[DFT-HSE06] Ba₃₂Y₁₅IrO₄₈F₁₆ (space group Cm): computed band gap with spin-orbit coupling = 3.09 eV
[DFT-r2SCAN] Ca2HfZr2C3O2 (space group I4/mmm): surface energy of the lowest termination of the easiest face = 0.61 J/m², work function of the lowest termination of the easiest face = 1.29 eV